First-principles data

compound, symmetry, system, method, remark, result
zinc oxide, -, "substitutional silver on the zinc site, in its lowest form at each charge", HSEsol, not checked against measurements, "lowest principal value of the force dipole tensor at defect charge q = +1, Fermi level at the top of the valence band (positive when it dilates the crystal) 4.7 eV; elastic dipole tensor, middle principal component, q = +1, E_F at VBM, positive if the defect expands the lattice 6.4 eV; highest principal component of the elastic dipole tensor, P_max (charge state +1, Fermi level at the valence band maximum, positive for expansion of the host) 11.2 eV"
aluminum nitride, -, "zinc-hafnium pair (Zn(Al)–Hf(Al)), in its lowest form at each charge", r²SCAN, not checked against measurements, "lowest principal value of the force dipole tensor at defect charge q = -1, Fermi level at the top of the valence band (positive when it dilates the crystal) 8.7 eV; elastic dipole tensor, middle principal component, q = -1, E_F at VBM, positive if the defect expands the lattice 21.7 eV; highest principal component of the elastic dipole tensor, P_max (charge state -1, Fermi level at the valence band maximum, positive for expansion of the host) 22.0 eV"
gallium arsenide, -, "substitutional hafnium on the gallium site, in its lowest form at each charge", DD-r²SCAN, -, "lowest eigenvalue of the elastic dipole tensor in charge state 0 (positive for lattice expansion) 3.9 eV; intermediate principal elastic dipole component, charge 0 (sign convention: positive = expansive) 6.9 eV; largest eigenvalue of the defect force-dipole tensor at charge 0 (positive when the defect expands the lattice) 6.9 eV"
silicon, -, "zinc-carbon pair (Zn(Si)–C(Si)), in its lowest form at each charge", DD-r²SCAN, -, "lowest principal value of the force dipole tensor at defect charge q = -2, Fermi level at the top of the valence band (positive when it dilates the crystal) -14.7 eV; elastic dipole tensor, middle principal component, q = -2, E_F at VBM, positive if the defect expands the lattice -14.7 eV; highest principal component of the elastic dipole tensor, P_max (charge state -2, Fermi level at the valence band maximum, positive for expansion of the host) -12.6 eV"
ordered Hf0.5Zr0.5O2, "Pc, No. 7", "tantalum-strontium pair (Ta(Hf)–Sr(Hf)), an ordered alloy, in its lowest form at each charge", DD-r²SCAN, the supercell may bias an open shell's anisotropy; not checked against measurements, "lowest principal value of the force dipole tensor at defect charge q = -2, Fermi level at the top of the valence band (positive when it dilates the crystal) 12.7 eV; elastic dipole tensor, middle principal component, q = -2, E_F at VBM, positive if the defect expands the lattice 20.7 eV; highest principal component of the elastic dipole tensor, P_max (charge state -2, Fermi level at the valence band maximum, positive for expansion of the host) 25.3 eV"
monoclinic hafnia, "P21/c, No. 14", "hydrogen-scandium pair (H(i)–Sc(Hf)), in its lowest form at each charge", HSEsol, the supercell may bias an open shell's anisotropy; not checked against measurements, "lowest principal value of the force dipole tensor at defect charge q = +1, Fermi level at the top of the valence band (positive when it dilates the crystal) -3.2 eV; elastic dipole tensor, middle principal component, q = +1, E_F at VBM, positive if the defect expands the lattice 0.0 eV; highest principal component of the elastic dipole tensor, P_max (charge state +1, Fermi level at the valence band maximum, positive for expansion of the host) 6.0 eV"
4H-silicon carbide, -, "scandium-boron pair (Sc(Si)–B(C)), in its lowest form at each charge", r²SCAN, the pair may not be bound; not checked against measurements, "lowest principal value of the force dipole tensor at defect charge q = -2, Fermi level at the top of the valence band (positive when it dilates the crystal) 17.2 eV; elastic dipole tensor, middle principal component, q = -2, E_F at VBM, positive if the defect expands the lattice 22.4 eV; highest principal component of the elastic dipole tensor, P_max (charge state -2, Fermi level at the valence band maximum, positive for expansion of the host) 22.4 eV"
cubic diamond (carbon), -, "nitrogen-magnesium pair (N(C)–Mg(C)), in its lowest form at each charge", DD-r²SCAN, -, "lowest principal value of the force dipole tensor at defect charge q = +1, Fermi level at the top of the valence band (positive when it dilates the crystal) 25.8 eV; elastic dipole tensor, middle principal component, q = +1, E_F at VBM, positive if the defect expands the lattice 25.8 eV; highest principal component of the elastic dipole tensor, P_max (charge state +1, Fermi level at the valence band maximum, positive for expansion of the host) 35.1 eV"
CuAu-I ordered InGaAs2, P-4m2, "Cr on Ga's site, an ordered alloy, in its lowest form at each charge", DD-r²SCAN, not checked against measurements, "lowest principal value of the force dipole tensor at defect charge q = -1, Fermi level at the top of the valence band (positive when it dilates the crystal) -1.2 eV; elastic dipole tensor, middle principal component, q = -1, E_F at VBM, positive if the defect expands the lattice 2.1 eV; highest principal component of the elastic dipole tensor, P_max (charge state -1, Fermi level at the valence band maximum, positive for expansion of the host) 2.1 eV"
α-quartz silica, "P3221, No. 154", "nitrogen-nitrogen pair (N(O)–N(O)), in its lowest form at each charge", DD-r²SCAN, the supercell may bias an open shell's anisotropy; depends on the cell's size; not checked against measurements, "lowest principal value of the force dipole tensor at defect charge q = +1, Fermi level at the top of the valence band (positive when it dilates the crystal) -15.0 eV; elastic dipole tensor, middle principal component, q = +1, E_F at VBM, positive if the defect expands the lattice -7.8 eV; highest principal component of the elastic dipole tensor, P_max (charge state +1, Fermi level at the valence band maximum, positive for expansion of the host) 2.6 eV"
hafnon (hafnium silicate), -, "vacancy-yttrium pair (V(O)–Y(Hf)), in its lowest form at each charge", r²SCAN, the pair may not be bound; the supercell may bias an open shell's anisotropy; not checked against measurements, "lowest principal value of the force dipole tensor at defect charge q = -2, Fermi level at the top of the valence band (positive when it dilates the crystal) 5.2 eV; elastic dipole tensor, middle principal component, q = -2, E_F at VBM, positive if the defect expands the lattice 12.6 eV; highest principal component of the elastic dipole tensor, P_max (charge state -2, Fermi level at the valence band maximum, positive for expansion of the host) 15.4 eV"
hexagonal lanthana, -, "oxygen-hafnium pair (O(i)–Hf(La)), in its lowest form at each charge", r²SCAN, not checked against measurements, "lowest principal value of the force dipole tensor at defect charge q = +1, Fermi level at the top of the valence band (positive when it dilates the crystal) -4.7 eV; elastic dipole tensor, middle principal component, q = +1, E_F at VBM, positive if the defect expands the lattice -1.7 eV; highest principal component of the elastic dipole tensor, P_max (charge state +1, Fermi level at the valence band maximum, positive for expansion of the host) 8.2 eV"